Si<sub>4</sub>CGe<sub>3</sub> (R3m), Co substituting for Si (next to 1 C), 1 in 16 | GFN1-xTB (tight binding) | N(E) within ~0.4 eV of E<sub>F</sub> 0.299 states/eV per atom